{"compound": "the reaction Al(CH3)ClI* → Al(CH3)Cl* + I* on Al-terminated Al3Ta(110)", "method": "harmonic transition-state theory on rev-vdW-DF2", "remark": "this method missed its lab check on barriers", "log₁₀ of the forward rate constant k_f (s⁻¹) at 200 °C": 8.9, "log₁₀ of the forward rate constant k_f (s⁻¹) at 300 °C": 9.5, "log₁₀ of the forward rate constant k_f (s⁻¹) at 400 °C": 10.0, "base-10 logarithm of the per-site reverse rate constant in s⁻¹ at 300 °C and unit coverages": 11.5, "log10 of the reactive sticking probability at 300 °C": 0.0}
{"compound": "TiSi", "space_group": "Pnma", "system": "(1 1 0) surface plane, outer planes as cut: Ti/Si/Si/Ti at depths of 0.0/0.4/0.7/1.1 Å, axes: 6.5 × 3.6 × 5.0 Å", "method": "RPBE//rev-vdW-DF2", "remark": "not checked against measurements", "E_surf [J m⁻²]": 1.63}
{"compound": "gaseous CBr2I", "system": "name: dibromoiodomethyl radical", "method": "CCSD(T)//ωB97X-D3(BJ)", "adiabatic ionisation potential (AIP) [eV]": 7.69}
{"compound": "dissociative electron capture by gaseous SnCl3I to give SnCl3 + I⁻", "method": "B2GP-PLYP-D3(BJ)//ωB97X-D3(BJ)", "remark": "not checked against measurements", "thermodynamic threshold energy at 0 K [eV]": -0.46}
{"compound": "wurtzite GaN", "system": "Ga_N defect, charge +2, spin 1, about C3v symmetry, nucleus: N with 4 Ga at 1.92 to 1.95 Å, 6.41 Å from the atom with the most spin, mean of 6 alike", "method": "HSE06", "smallest-magnitude principal value of the ¹⁴N hyperfine tensor [MHz]": 0.61, "intermediate-magnitude principal value of the ¹⁴N hyperfine tensor [MHz]": 0.61, "¹⁴N hyperfine A-tensor eigenvalue with the largest absolute value [MHz]": 1.30, "core contribution to A_iso(¹⁴N) [MHz]": -0.21}
{"compound": "one Zr atom on free-standing monolayer 1H-MoS2 with a vacancy of one Mo and all its six S neighbours", "system": "where it lands", "method": "r2SCAN+rVV10", "remark": "this method missed its lab check", "absolute out-of-plane displacement from the sheet mid-plane [angstrom]": 0.87}
{"compound": "Ce-alloyed polar Pca2₁ ZrO2 with Ce on 6.25% of cation sites", "system": "uniform switching with polar-spacer interchange, (001) film, ε_biax = -2%, one quasirandom Zr30Ce2O64 cell", "method": "r2SCAN+rVV10", "remark": "not checked against measurements", "activation barrier for ferroelectric switching [meV per formula unit]": 33.8, "relative energy of the reversed state (initial state = 0, dopants not redistributed) [meV per formula unit]": 0.0, "P_sp (half the switching charge along c) [μC cm⁻²]": 57.2}
{"compound": "Si4O5N2-on-silicon system with (001) substrate orientation", "system": "O atom (bonded to 2 Si at 1.64 to 1.67 Å with an angle of 119°; 0.3 Å from the defect's centre; 1.3 Å into the amorphous Si4O5N2 from the interface) at an N vacancy (charge +1; 1.0 Å into the amorphous Si4O5N2 from the interface) in a stack", "method": "HSE06 ΔSCF", "remark": "atoms' shifts narrowly missed their lab check; one small model of the interface; atoms move off their sites", "O 1s core-electron binding energy shift (ΔCEBE), zeroed at the interior average of the amorphous Si4O5N2 film without the defect [eV]": 0.19}
{"compound": "quartz (SiO2)", "space_group": "P3_221", "system": "H_i defect, total magnetic moment 1 μB for q = 0 and 0 μB for q = -1", "method": "DD-r2SCAN", "remark": "one charge is never the lowest (negative U)", "(0/1−) thermodynamic transition level above the valence band edge [eV]": 6.59, "(0/1−) thermodynamic transition level below the conduction band edge [eV]": 3.99}
{"compound": "P-4m2 phase of Si3Ge with gallium substituted for 2.08% of its silicon atoms (7.5×10²⁰ dopants per cm³)", "system": "ordered alloy, periodic array of neutral dopants, site beside 2 Si and 2 Ge, at the undoped r2SCAN lattice, site symmetry mm2, no spin-orbit coupling", "method": "TASK on r2SCAN geometries", "remark": "not checked against measurements; another form is close in energy, and other methods may prefer it", "ratio of doped to pristine band group velocity at the Fermi level, with supercell folding corrected for": 0.99, "spectral weight of the unfolded band at the Fermi surface [%]": 92, "gallium admixture in the band at the Fermi energy [%]": 4.8, "wavefunction weight of the undoped band on the replaced atom at k_F [%]": 1.4}
{"compound": "self-trapped holes (a peroxide at charge +2) in amorphous In-Ga-Zn oxide (In:Ga:Zn = 2:3:1)", "system": "on atoms within a few Å of an O site at the top of the valence band, originally bonded to Ga at 1.90 Å, Zn at 1.96 Å, In at 2.09 Å", "method": "HSE06 (relaxed in HSE06)", "remark": "a learned potential made the glass; not checked against measurements, and a related check on crystals missed; one site in one model", "effective correlation energy U [eV]": -0.49}
{"compound": "gaseous AlBr3(OMe2)", "system": "name: tribromo(dimethyl ether)aluminium", "method": "PBE0-D3(BJ)//ωB97X-D3(BJ)", "remark": "not checked against measurements", "VIE [eV]": 9.54, "adiabatic ionisation potential (AIP) [eV]": 9.17, "adiabatic electron affinity (anion is a weakly bound complex of fragments) [eV]": 0.53, "negative-ion vertical detachment energy (ion made up of loosely held fragments) [eV]": 2.88}
{"compound": "bare monoclinic ZrO2(-111)", "system": "reaction Hf(NEtMe)4 → Hf(NEtMe)3* + NEtMe* (dissociative adsorption), 1.33 nm² cell", "method": "ωB97M-V//r2SCAN+rVV10", "remark": "r2SCAN+rVV10 missed its lab check on barriers; a lower path may exist; a more strongly bound state lies off this path; crowded by its periodic images", "activation barrier from the adsorbed state [eV]": 0.99, "ΔE‡_overall, largest rise from any state to a subsequent one [eV]": 0.99}
{"compound": "low-density non-crystalline InGaZnO4 (mass density 4.75 g/cm³)", "system": "H atom (neighbours In at 1.85 Å (which has 4 O); nearest O at 2.55 and 2.62 Å) with the most spin in its sphere at interstitial H (charge 0; as H on metal; nearest metals In at 1.8 Å, Ga at 3.0 Å, Ga at 3.6 Å, Zn at 3.6 Å and Zn at 4.3 Å)", "method": "HSE06 on r2SCAN geometries", "remark": "a learned potential made the glass; the structure isn't a minimum in HSE06; this form is never the stable one in HSE06", "Fermi contact term of the ¹H hyperfine interaction [MHz]": 965, "principal hyperfine parameter A_ii of ¹H (smallest in magnitude) [MHz]": 963, "principal value of A(¹H) with the second-largest magnitude [MHz]": 966, "principal ¹H hyperfine coupling constant of greatest magnitude [MHz]": 967}
{"compound": "Si(111) capped by a monolayer of H, one on each topmost Si", "system": "etch step (*Si)SiCl3 + Cl2(g) → *SiCl + SiCl4(g) (Cl2 breaking the last Si-Si back bond), in-plane supercell area: 1.15 nm2", "method": "RPBE//r2SCAN+rVV10", "remark": "r2SCAN+rVV10 missed its lab check on barriers; a lower path may exist", "intrinsic activation energy (relative to the adsorbed reactant) [eV]": 1.14, "TS energy relative to separated reactants [eV]": 1.37, "reverse barrier height referenced to the adsorbed products [eV]": 4.71, "overall barrier including desorption (largest rise from any state to a later one) [eV]": 1.37}
{"compound": "Ru(EtCp) adsorbed on Al-terminated RuAl(100)", "method": "optB88-vdW//rev-vdW-DF2", "remark": "the same calculation in rev-vdW-DF2 missed its lab check", "formation energy referenced to solid Ru and gas-phase CH4 and H2 [eV]": 5.64}